{"formula": "Ta(CH3)3(NH2)Cl2 adsorbed on the nitrogen-terminated (10-11) face of epsilon-phase TaN", "xc": "rev-vdW-DF2", "remark": "a bond is so stretched that an adsorbate may be little more than its pieces; a pose with a barely broken bond is lower; some starts fell apart, so it may be short-lived", "intramolecular Ta–N bond length of the adsorbed species [Å]": 2.40}